DFT results

Within GGA-PBEsol, LuTiSi [P4/nmm] is found to have an average formation energy E$_f$ for a vacancy set of 2.64 eV.
Within HSEsol, Ag$_4$SnGe$_3$P$_4$H$_{12}$I$_8$Br$_4$ [P1] is found to have an E$_{form}$ of -0.29 eV per atom.
Sr$_4$Al$_2$Sb$_2$Te$_3$ [P6$_3$/mmc] was studied in r2SCAN+rVV10, where its E$_{form}$ equals -1.34 eV per atom.
La$_3$SbTe$_3$ [R3c] was studied in GGA-PBEsol, where its bulk modulus K equals 59 GPa.
Within r2SCAN meta-GGA, Sc$_3$GaO$_6$ [R$\bar{3}$] is found to have a volumetric mass density of 4.39 g cm⁻³, a signed distance to the hull of all other phases (positive above) of 11 meV atom⁻¹ and a cohesive energy (E$_{coh}$) of 6.58 eV per atom.
PbNb$_2$O$_6$ [C2/c] was studied in r2SCAN meta-GGA, where its volumetric mass density equals 6.82 g cm⁻³, its signed distance to the hull of all other phases (positive above) equals -15 meV atom⁻¹ and its cohesive energy (E$_{coh}$) equals 6.22 eV per atom. When PbNb2O6 (phase not stated) is measured, the density is 6.6 g/cm³ (298 K).
Within r2SCAN+rVV10, K$_2$PtTe$_2$ [Immm] is found to have a computed bandgap of 1.00 eV.
Within r2SCAN meta-GGA, LuZn(PO$_4$)(SO$_4$) [I$\bar{4}$m2] is found to have a bulk modulus K of 129 GPa.
Within r2SCAN meta-GGA, Ca3Ag2Ga9 [Immm] is found to have a volumetric mass density of 5.94 g cm⁻³, a signed distance to the hull of all other phases (positive above) of 1 meV atom⁻¹, a cohesive energy (E$_{coh}$) of 3.11 eV per atom and a total DOS at the Fermi energy of 0.17 per eV per atom.
Within QSGW, ordered Ga$_{0.5}$Al$_{0.5}$Sb [I$\bar{4}$2d] is found to have a computed bandgap of 1.73 eV.
Ag2BeO4 [P4/nmm] was studied in r2SCAN+rVV10, where its net magnetization equals 0.00 μB per atom.
A neutral Cu vacancy in Cu2GeTe2S [Imm2] was studied in r2SCAN meta-GGA, where its change in net magnetic moment per vacancy equals 0.00 μ_B.
Within GGA-PBEsol, ordered Hf$_{0.4}$Zr$_{0.6}$Ge [R$\bar{3}$m] is found to have a bulk modulus K of 122 GPa.
YIr$_2$O$_6$ [P$\bar{3}$1m] was studied in r2SCAN meta-GGA, where its volume equals 12.5 Å³ per atom.
Within r2SCAN+U, scaled to measurement, Ca$_6$GeO$_8$ [Fm$\bar{3}$m] is found to have a Mn²⁺ emission energy (r2SCAN+U) of 1.94 eV.
Er$_3$WN$_3$ [P4/nmm] was studied in r2SCAN meta-GGA (remark: 4f levels left out), where its computed bandgap equals 0.00 eV.
Sr$_{10}$GaGe$_5$ [I422] was studied in r2SCAN meta-GGA, where its signed distance to the hull of all other phases (positive above) equals 48 meV atom⁻¹ and its total DOS at the Fermi energy equals 0.57 per eV per atom.
NaAgAl$_2$O$_4$ [Pc] was studied in r2SCAN meta-GGA, where its volumetric mass density equals 4.13 g cm⁻³, its signed distance to the hull of all other phases (positive above) equals 44 meV atom⁻¹ and its cohesive energy (E$_{coh}$) equals 5.27 eV per atom.
N on O's site in Li5NbO5 [C2/m] was studied in the study of a defect (r2SCAN, along one configuration coordinate), where its total Huang-Rhys (HR) factor of the defect centre equals 21.1 and its room-temperature linewidth of the acceptor emission band equals 0.78 eV.
Within DD-r2SCANH with spin-orbit coupling, Al$_2$TeO$_6$ [P$\bar{3}$1m] is found to have an excess of the smallest direct bandgap over the fundamental bandgap at the DD-r2SCANH level of 0.00 eV.
Gd$_3$AlS$_6$ [Cmc2$_1$] was studied in r2SCAN meta-GGA, where its E$_{form}$ equals -2.10 eV per atom.
Within r2SCAN meta-GGA, Ti$_3$MoN$_4$ [Cmmm] is found to have a bulk modulus K of 312 GPa.
Within r2SCAN meta-GGA, K3Ti2ON3 [Pnma] is found to have a volumetric mass density of 2.63 g cm⁻³ and a cohesive energy (E$_{coh}$) of 4.58 eV per atom.
Within r2SCAN meta-GGA, interstitial hydrogen in rock-salt CrN [Fm$\bar{3}$m] (remark: may include the filling of a band) is found to have a binding energy E$_b$ of one inserted H atom of -2.09 eV.
sillenite Bi$_{12}$ZrO$_{20}$ was studied in r2SCAN meta-GGA, where its volume equals 16.4 Å³ per atom.
The (001) surface of KNa3Ba2O4 [P21/m] was studied in band alignment in G0W0 (on r2SCAN's bands), where its G₀W₀ ionization energy (IE) of the lowest-energy facet equals 3.25 eV and its electron affinity from one-shot GW equals -1.45 eV.
CdAl4As2Se4 [C222] was studied in HSE06 hybrid DFT, where its computed minimum direct band gap equals 2.41 eV.
Within r2SCAN meta-GGA, Zr$_3$Ti$_2$Si$_3$(0001) surface [P6$_3$/mcm] is found to have a surface energy σ of 1.97 J/m².
Within GGA-PBEsol, a neutral vacant oxygen site in La$_2$OsO$_5$ [I4/m] (O-rich) is found to have a formation energy E$_f$ of 3.94 eV.
Within rev-vdW-DF2, Li4RhIrPd8Ag6In12 [F-43m] is found to have an E$_{form}$ of -0.34 eV per atom.
Na$_4$Mg$_3$CdH$_{12}$ [P2$_1$/c] was studied in r2SCAN meta-GGA, where its shear modulus μ equals 28 GPa and its E-modulus equals 69 GPa.
Within r2SCAN+rVV10, Li$_3$Ba$_3$Sm$_2$ScO$_9$ [C222$_1$] is found to have a volume of 14.4 Å³ per atom.